DFT results

With r²SCAN, we obtain for Ba2CeYO6 (P21/c) a mean Bader charge on barium atoms of 1.58 e, a mean Bader charge on cerium atoms of 2.31 e, a mean Bader charge on yttrium atoms of 2.19 e and a mean Bader charge on oxygen atoms of -1.28 e.